Simulation summary

## Ca8Y in I4/mmm, (001) surface, 5.4 Å film
DFT (PBEsol) results
remark: doubtful
mean density of states in a window of roughly ±0.2 eV centred on E_F: 1.532 states/eV per atom

## Ca2ZnGa6(110) in C2/m, monoclinic, 5.0 Å slab
HISS results
remark: doubtful
mean density of states in a window of roughly ±0.2 eV centred on E_F: 0.294 states/eV per atom

## Hf2ZrNbN4 in I-4m2, tetragonal
r2SCAN meta-GGA results
mean density of states in a window of roughly ±0.2 eV centred on E_F: 0.372 states/eV per atom

## SrGa2Si2(11-20) in P-3m1, trigonal, 6.3 Å slab
DFT-LDA results
mean density of states in a window of roughly ±0.2 eV centred on E_F: 0.299 states/eV per atom

## Mo2CrRuN4(10-10) in P-3m1, trigonal, 4.9 Å slab
HSE06 hybrid DFT results
mean density of states in a window of roughly ±0.2 eV centred on E_F: 0.308 states/eV per atom

## Sc4Ge2O in I4/mmm, (100) surface, 10.3 Å film
r²SCAN+rVV10 results
mean density of states in a window of roughly ±0.2 eV centred on E_F: 0.898 states/eV per atom

## TiVC2, (11-20) slab, film thickness ~7 Å, plane indexed on the ordered lattice, Ta replacing the outermost V atoms
HSE06 hybrid DFT results
mean density of states in a window of roughly ±0.2 eV centred on E_F: 0.284 states/eV per atom

## Ta4Cr, (100) slab, thickness ≈ 7 Å, indexed as {210} in the underlying cubic cell, Nb substituted for the outermost Ta
SCAN+rVV10 results
mean density of states in a window of roughly ±0.2 eV centred on E_F: 1.151 states/eV per atom

## La3ZnAl3Si2 in P-62m, (10-10) surface, 6.2 Å film
DFT (PBEsol) results
mean density of states in a window of roughly ±0.2 eV centred on E_F: 0.438 states/eV per atom

## Rh4Co in I4/m, (110) surface, 12.5 Å film
vdW-DF-C09 results
mean density of states in a window of roughly ±0.2 eV centred on E_F: 1.685 states/eV per atom
spin polarization near the Fermi level: -9.91 %
maximum site-projected spin moment: 1.693 Bohr magnetons

## Ti3Fe4Ga(110) in P4/mmm, tetragonal, 8.2 Å slab
r2SCAN meta-GGA results
remark: doubtful
mean density of states in a window of roughly ±0.2 eV centred on E_F: 0.734 states/eV per atom
spin polarization near the Fermi level: -32.07 %
maximum site-projected spin moment: 2.238 Bohr magnetons

## LaRu2GeN in Cmcm
EV93 results
mean density of states in a window of roughly ±0.2 eV centred on E_F: 0.480 states/eV per atom

## Ti5Rh4Pt(101) in P4/mmm, tetragonal, 11.4 Å slab
WC results
mean density of states in a window of roughly ±0.2 eV centred on E_F: 1.069 states/eV per atom

## Au3Sn2Bi2 in C2/m, (110) surface, 12.1 Å film
HISS results
mean density of states in a window of roughly ±0.2 eV centred on E_F: 0.361 states/eV per atom

## La3In2Ga2 in C2/m, (010) surface, 6.2 Å film
DFT (PBEsol) results
mean density of states in a window of roughly ±0.2 eV centred on E_F: 1.005 states/eV per atom

## Ta3Mo4, (001) slab, thickness ≈ 11 Å, indexed as {100} in the underlying cubic cell, Nb substituted for the outermost Mo
HSE06 hybrid DFT results
mean density of states in a window of roughly ±0.2 eV centred on E_F: 0.512 states/eV per atom

## Y3RhIn2Al3(10-10) in P-62m, hexagonal, 12.3 Å slab
DFT-LDA results
mean density of states in a window of roughly ±0.2 eV centred on E_F: 0.817 states/eV per atom

## La2Y3(11-20) in R-3m, rhombohedral, 7.2 Å slab
r2SCAN meta-GGA results
mean density of states in a window of roughly ±0.2 eV centred on E_F: 1.521 states/eV per atom

## HfZrCSb(11-20) in P-3m1, trigonal, 6.8 Å slab
DFT (PBEsol) results
mean density of states in a window of roughly ±0.2 eV centred on E_F: 0.506 states/eV per atom

## IrCo7Ni2 in C2/m, (100) surface, 6.2 Å film
PBEsol+SOC results
mean density of states in a window of roughly ±0.2 eV centred on E_F: 1.336 states/eV per atom
maximum site-projected spin moment: 1.840 Bohr magnetons
maximum on-site orbital magnetic moment (absolute value): 0.137 Bohr magnetons

## MgLa2IrO6, (010) slab, ≈8 Å thick, O → Se substitution at the outermost O sites
optB88-vdW results
mean density of states in a window of roughly ±0.2 eV centred on E_F: 0.190 states/eV per atom
spin polarization near the Fermi level: 54.47 %
maximum site-projected spin moment: 0.283 Bohr magnetons

## TaPt2Ni(100) in Pmmn, orthorhombic, 8.8 Å slab
DFT (PBEsol) results
mean density of states in a window of roughly ±0.2 eV centred on E_F: 0.627 states/eV per atom

## V7Si(100) in I4/mmm, tetragonal, 10.5 Å slab
DFT (PBEsol) results
mean density of states in a window of roughly ±0.2 eV centred on E_F: 1.307 states/eV per atom

## Fe5Co(11-20) in P-3m1, trigonal, 5.9 Å slab
vdW-DF2 results
mean density of states in a window of roughly ±0.2 eV centred on E_F: 1.142 states/eV per atom
spin polarization near the Fermi level: -20.01 %
maximum site-projected spin moment: 2.560 Bohr magnetons

## Ti2Pd2In, (100) slab, film thickness ~11 Å, plane indexed on the ordered lattice, Pt replacing the outermost Pd atoms
DFT (PBEsol) results
remark: doubtful: the cells may be in different spin or electronic states, so their differences needn't come from the stated change
mean density of states in a window of roughly ±0.2 eV centred on E_F: 1.100 states/eV per atom

## TiZn3(0001) in P63/mmc, hexagonal, 10.7 Å slab
vdW-DF-C09 results
mean density of states in a window of roughly ±0.2 eV centred on E_F: 0.858 states/eV per atom

## ZrTiAg(001) in P4/nmm, tetragonal, 9.3 Å slab
DFT-LDA results
mean density of states in a window of roughly ±0.2 eV centred on E_F: 1.266 states/eV per atom

## tin arsenide in P63/mmc, hexagonal
r²SCAN+D3(BJ) results
mean density of states in a window of roughly ±0.2 eV centred on E_F: 0.228 states/eV per atom
Fermi velocity averaged over the Fermi surface: 11.08 10⁵ m/s

## Y4PdZn2Al in R-3m, rhombohedral
HSE06 hybrid DFT results
mean density of states in a window of roughly ±0.2 eV centred on E_F: 0.498 states/eV per atom

## Ba4AgIn in P4/mmm, (101) surface, 7.9 Å film
DFT (PBEsol) results
mean density of states in a window of roughly ±0.2 eV centred on E_F: 1.068 states/eV per atom

## W3B2 in P4/mbm, tetragonal
DFT (PBEsol) results
mean density of states in a window of roughly ±0.2 eV centred on E_F: 0.403 states/eV per atom
isotropic shear modulus μ (Hill approximation): 191.2 GPa
E_VRH: 485.3 GPa
elastic modulus C11: 602.6 GPa
elastic modulus C12: 196.8 GPa
elastic modulus C13: 250.9 GPa

## NbIr3 in Pm-3m, (311) surface, 4.7 Å film
r2SCAN meta-GGA results
mean density of states in a window of roughly ±0.2 eV centred on E_F: 0.816 states/eV per atom